First-principles data

Crystal, Space group, Functional, Remark, Energy of mixing from TiIr2 and TiCo2 in the Pnma structure [meV/atom]
Ti2Co3Ir, Pmn21, r²SCAN, doubtful: it includes the strain energy of another functional's geometry, 60.28